Within DFT (r2SCAN), a neutral B_i center in Zn3AuSr (No. 107) (calculated in a cell of 25 atoms) is found to have a N(E) within ~0.4 eV of E_F of 0.430 states/eV per atom.
L12 Au3Pt (No. 221) was studied in r²SCAN+SOC, where its N(E) within ~0.4 eV of E_F equals 0.480 states/eV per atom.